When a two-dimensional (2D) nanosheet of TiSnS4 (-1.5% uniaxial strain along the shortest lattice vector) is calculated with revPBE, the D(E) averaged from about 0.2 eV below to about 0.2 eV above EF is 0.121 states/eV per atom.
We ran DFT-PBE on Ga2AsBi (R3m, No. 160) and found that its D(E) averaged from about 0.2 eV below to about 0.2 eV above EF is 0.134 states/eV per atom, its c-axis Drude plasma frequency is 1.115 eV, its ⟨ρλ⟩ (orientational average) is 100.9 10⁻¹⁶ Ω m², its in-plane ρλ product is 79.01 10⁻¹⁶ Ω m² and its ρ0 × λ (∥ c) is 225.9 10⁻¹⁶ Ω m².
When defect chalcopyrite HgIn2Se4 (+1.5% isotropic strain within the (001) plane) is calculated with DFT-PBE, the lattice strain perpendicular to the (001) planes is -1.577 %.
We ran SevenNet-l3i5 (machine-learned potential) on Hf2TiSnO8 (Immm, No. 71) (uniaxial [010] strain of -0.75%) and found that its energy relative to the unstrained structure is 0.694 meV per atom and its uniaxial stress σ (positive in tension) is -2.411 GPa.